First-principles data

Crystal  Symmetry  Case  Functional  Result
Ge<sub>2</sub>SiC  R3m  external pressure of 9 GPa  GGA-PBE  density 5.281 g/cc; mean nearest-neighbor separation 2.046 Å; shortest C–neighbor distance in the first coordination shell 1.817 Å; longest C bond length in the first coordination shell 2.069 Å; change in cell volume -10.75 %
Ga<sub>2</sub>Al<sub>2</sub>AsSb<sub>3</sub>  R3m  -  mBJ  m<sub>h</sub>* (harmonic average over directions) 0.173 m_0
Ge<sub>2</sub>CTe<sub>6</sub>  C222  -  GGA-PBEsol  atomic volume 38.2 Å3/atom
α-MoB2  P6/mmm  +2.25% shear strain between [0001] and [11-20]  r²SCAN  mean nearest-neighbor separation 1.958 Å; shortest B–neighbor distance in the first coordination shell 1.743 Å; longest B bond length in the first coordination shell 1.744 Å
MnFeAs  P-62m  -  GGA-PBE  formation enthalpy -0.20 eV/atom
MgAu4Sn  F-43m  -  rSCAN  calculated energy gap 0.00 eV
Re<sub>2</sub>CoSi  F-43m  in the unit cell of Mn<sub>2</sub>CoSi  PET-OMat-S (machine-learned potential)  c<sub>11</sub> 554.5 GPa; c<sub>12</sub> 628.9 GPa; c<sub>44</sub> 140.7 GPa
ordered Ta<sub>0.25</sub>Nb<sub>0.75</sub>Te<sub>2</sub>  P3m1  -  GGA-PBE  electronic density of states near the Fermi level (within about 0.4 eV) 0.695 states/eV per atom